Simulation summary

ωB97M-V//ωB97X-D3(BJ) run on the gas-phase ion-pair formation e⁻ + Mo(iPr)Cl5 → Mo(iPr)Cl4⁺ (rearranged) + Cl⁻ + e⁻ (remark: not checked against measurements) finished: 0 K thermochemical threshold energy = 5.20 eV
r²SCAN-D4//ωB97X-D3(BJ) run on WCl5⁺ + H + 2e⁻ channel in electron ionization of gaseous WHCl5 (remark: not checked against measurements) finished: 0 K thermochemical threshold energy = 9.77 eV